Computed values

NaAg2CuF6 [P21/c] | r2SCAN+U | shortest Cu–F bond length: 1.90 Å | shortest Na–F bond length: 2.24 Å | shortest Ag–F bond length: 2.35 Å
Y₂HgS₄ [Fd3̄m] | r2SCAN+rVV10 | shortest Hg–S bond length: 2.57 Å | shortest Y–S bond length: 2.73 Å
AgV₄S₈ [C2/m] | r2SCAN | shortest V–S bond length: 2.30 Å | shortest Ag–S bond length: 2.57 Å
RbPH2 [C2/c] | r2SCAN | shortest P–H bond length: 1.43 Å | shortest Rb–H bond length: 3.00 Å
Y₃Ga [Immm] | r2SCAN | shortest Y–Ga bond length: 3.03 Å
CsSn₂(AsO₄)₃ [R3̄c] | r2SCAN | shortest As–O bond length: 1.67 Å | shortest Sn–O bond length: 2.04 Å | shortest Cs–O bond length: 3.05 Å
Sr₂Pt₄CuSb₃ [P4̄m2] | r2SCAN | shortest Pt–Sb bond length: 2.60 Å | shortest Pt–Cu bond length: 2.61 Å | shortest Sr–Cu bond length: 3.43 Å
CrMn₂CoN [P4/mmm] | r2SCAN | shortest Cr–N bond length: 1.94 Å | shortest Mn–N bond length: 1.98 Å | shortest Mn–Co bond length: 2.77 Å